* Ag2HgS3SeSn (space group Cm, no. 8): the study of doping limits (r2SCAN, against HSE06's band edges) n-type doping limit below the conduction-band bottom -0.10 eV, p-type doping limit above the valence-band top 0.25 eV, higher doping limit 0.25 eV
* Heusler LiAg2In (space group Fm-3m): DFT-r2SCAN density 7.90 g/cm³, energy above competing phases -13 meV/atom, cohesive energy 2.65 eV/atom, states at Fermi level 0.27 per eV per atom
* O7Sb3Ta (space group C2221, no. 20): HSE06 with spin-orbit coupling where it matters, over all directions mean electron effective mass 0.76 m_e
* anti-CdI2-type dititanium monoxide(01-11): RPA, on RPBE's structures adsorption energy of OH in the RPA -2.27 eV
* KO9Si2V3 (space group P63/mmc, no. 194): r2SCAN+U calculated band gap 1.36 eV
* Bi2Te3-type In2Te3 (space group R-3m): r2SCAN+rVV10 exfoliation energy 21.4 meV/Å², exfoliation energy without the dispersion term 6.2 meV/Å²
* Cu5S7Sn2(112) (space group C2, no. 5): DFT-r2SCAN adsorption energy of whole H2O in r2SCAN -0.38 eV
* BaGa2Mg3 (space group C2/m, no. 12): DFT-r2SCAN volume 25.6 Å³/atom
* AsSb3Te6(10-2) (space group P21/m, no. 11): r2SCAN+rVV10 surface energy 0.18 J/m2
* BeO3Zn2 (space group Imm2, no. 44): DFT-r2SCAN electronic permittivity by r2SCAN 3.76
* Ga7AlAs8 (space group F-43m): HSE06 with spin-orbit coupling where it matters, at 300 K density-of-states mass of the holes in HSE06 0.63 mₑ
* Be2MgO10Si2Y2 (space group P21/c, no. 14): DFT-r2SCAN volume 10.2 Å³/atom
* CsKPb2Cl6 (space group Amm2), anion: Cl: r2SCAN+rVV10 energy of hydrolysis to HCl 0.71 eV per H₂O
* AlCNSi (space group Pmn21, no. 31): DFT-r2SCAN volume 10.4 Å³/atom
* gamma-dinickel orthosilicate: r2SCAN+U+rVV10 net magnetic moment 0.00 μB/atom
* AlAsO3 (space group R-3): G0W0 with spin-orbit coupling calculated band gap 6.69 eV